Simulation summary

r²SCAN run on half-Heusler MgNiBi, (110)-oriented surface, spin-unpolarized finished: surface energy = 0.93 J/m2